Computed values

Q: What does transition-state theory on rev-vdW-DF2//r2SCAN+rVV10 give for H2 adsorbed on clean platinum (111) surface (1.07 nm² cell, gas at 10 Pa) (remark: this method missed its lab check on desorption; its electronic state is in doubt)?
A: The lg θeq for molecular adsorption at 250 °C, with no reactions considered is -6.1.

Task: estimate the transition-state theory on optB88-vdW//r2SCAN+rVV10 result for the reaction O-H* + MoO2Cl2 → O-MoO2Cl* + HCl at a full inhibitor layer of butylphosphonic acid (bound by BuPO3H2 + OH* → PC4H10O3* + H2O; 4.7 per nm²), less one molecule per cell, on amorphous Ta2O5 with 4.7 OH per nm² (1.27 nm² cell, gas at 10 Pa) (remark: not checked against measurements; one patch of a glass that a learned potential made; the reference layer relaxed to a lower form; the slab has a lower form; with estimated vibrations).
Answer: base-10 logarithm of the per-site net rate in s⁻¹ at 250 °C, assuming no competing reactions -7.6, base-10 logarithm of the per-site net rate in s⁻¹ at 400 °C, assuming no competing reactions -6.1 and base-10 logarithm of the per-site net rate in s⁻¹ at 550 °C, assuming no competing reactions -5.1

Task: estimate the RPBE//rev-vdW-DF2 result for the decomposition of surface-bound RuCl₂(CO)₃ to surface-bound RuCl(CO)₃ and chlorine adatom on Ru(0001) (remark: it probably has a faster way to split; further bonds break past the saddle).
Answer: activation energy from the adsorbed reactant 0.01 eV and transition-state level on the energy profile, with the gas-phase reactant as zero -2.68 eV

Q: What does HSE06 on r2SCAN geometries give for a Ga atom (bonded to 4 O; 2.82 Å from the defect) at interstitial H (charge -1; as H on metal; nearest metals Zn at 1.6 Å, Zn at 1.9 Å, Zn at 2.6 Å, Ga at 2.8 Å and Zn at 3.2 Å) in amorphous In-Ga-Zn oxide (In:Ga:Zn = 1:1:2) (remark: such values missed their lab check; a learned potential made the glass; usually not the lowest form at this charge)?
A: The C_Q(⁷¹Ga) is 17.6 MHz.

Q: What does PBE0-D3(BJ)//ωB97X-D3(BJ) give for the gas-phase dissociative ionization e⁻ + FeCpEt(CO) → FeCp(CO) + C2H5⁺ + 2 e⁻ (remark: not checked against measurements; a ground state's spin is unsure)?
A: The 0 K thermochemical limit for the reaction is 9.61 eV.

Q: What does PBEsol on r2SCAN+rVV10 geometries give for an isolated slab with 5 metal-atom layers built from bulk P21/c ZrO₂ in the (-111) orientation (2×1 cell, bare) (remark: not checked against measurements)?
A: The specific surface energy (mean of both faces) is 1.08 J m⁻², the energy with respect to the bulk monoclinic (P21/c) phase is 300.0 meV per cation and the abs. face-to-face vacuum-level offset is 0.00 eV.

Q: What does GGA-PBEsol give for polar o-Hf₀.₅Zr₀.₅O₂ with 6.25% of the cations replaced by Gd and 1.56% of the O sites left vacant as compensation ((001) film at +2% biaxial strain, one quasi-random Hf15Zr15Gd2O63 cell, single domain, axis 1 the long one and 3 along the polarization as counted from fluorite) (remark: not checked against measurements)?
A: The stiffness matrix element C11 is 247 GPa, the stiffness matrix element C22 is 340 GPa, the stiffness matrix element C33 is 329 GPa, the stiffness matrix element C23 is 105 GPa, the stiffness matrix element C13 is 77 GPa and the stiffness matrix element C12 is 80 GPa.

Task: estimate the r2SCAN + Boltzmann transport with electron-phonon scattering result for Cu3Au-type LiAu₃ (remark: this method missed its lab check on Hall coefficients for a constant mean free path).
Answer: 295 K ordinary Hall coeff. (low field, − for electrons, + for holes) 0.831 ×10⁻¹⁰ m³/C and phonon-limited Hall mobility μH at 295 K 10 cm²/Vs

Q: What does transition-state theory on HSE06-D3(BJ)//r2SCAN+rVV10 give for the reaction N-H* + MoOF4 → N-MoOF3* + HF at a full inhibitor layer of acetic acid (bound by AcOH + NH2* → C2H3O2* + NH3; 4.3 per nm²) on amorphous Si₃N₄ film surface with NH₂ and NH site densities of 4.3 and 4.3 nm⁻², respectively (1.16 nm² cell, gas at 10 Pa) (remark: not checked against measurements; a structure isn't fully relaxed; from a constrained structure, not a true saddle; its edge-sharing tetrahedra may be unusually reactive; one patch of a glass that a learned potential made; the slab has a lower form; with estimated vibrations)?
A: The base-10 logarithm of the per-site net rate in s⁻¹ at 250 °C, assuming no competing reactions is -1.0, the base-10 logarithm of the per-site net rate in s⁻¹ at 400 °C, assuming no competing reactions is -0.5 and the base-10 logarithm of the per-site net rate in s⁻¹ at 550 °C, assuming no competing reactions is -0.2.

Q: What does rev-vdW-DF2 give for an ordered monolayer of the thiol C4H10S (R-SH → RS* + H*, R = butyl, H* on a surface anion) on clean (001) surface of monoclinic HfO₂ (3.79 molecules per nm², 1 per cell)?
A: The total number of gauche linkages in the tails is 0 per cell, the mean number of adsorbate–substrate bonds is 2 per molecule and the mean bond length between adsorbate S and surface Hf is 2.79 Å.

Q: What does rev-vdW-DF2 give for Al(CH₃)₂Cl* → Al(CH₃)₂* + Cl* on the Al-terminated Al₃Ti(110) surface (remark: this method missed its lab check; only an estimate, as no saddle converged; the top lies below the separated reactants or products)?
A: The transition-state level on the energy profile, with the gas-phase reactant as zero is -1.10 eV.

Q: What does r²SCAN give for an O atom (bonded to 2 In and 2 Zn; 2.39 Å from the defect) at interstitial H (charge -1; as a hydroxyl; nearest metals Ga at 2.4 Å, Zn at 2.5 Å, Zn at 2.5 Å, In at 2.5 Å and Zn at 2.6 Å) in amorphous In-Ga-Zn oxide (In:Ga:Zn = 2:1:3) (remark: not checked against measurements; a learned potential made the glass; it may ionize in a larger cell; metals trap two of the electrons, and in HSE06 such forms are almost never as stable as charge +1; includes a lasting rearrangement of the glass; without the cell's charged background, about 0.2 eV higher per unit of positive charge; with the core hole its sign may differ)?
A: The initial-state O 1s core-level binding energy shift relative to the O average in the defect-free film is -0.56 eV and the O 1s binding energy shift in the initial-state approximation, relative to the same atom without the defect is -0.26 eV.